Calculated properties

RPBE//rev-vdW-DF2 predicts that the CH2CO* fragmentation step giving CH2* + CO* on an Ir(100) slab (remark: not checked against measurements) has a surface reaction energy ΔE, each adsorbate in its own cell of -0.98 eV.
r2SCAN+rVV10//rev-vdW-DF2 predicts that *CH2CHCH(CH2)O + *O → *CH2CCH(CH2)O + *OH on Rh(100) (remark: not checked against measurements) has a surface reaction energy ΔE, each adsorbate in its own cell of 0.11 eV.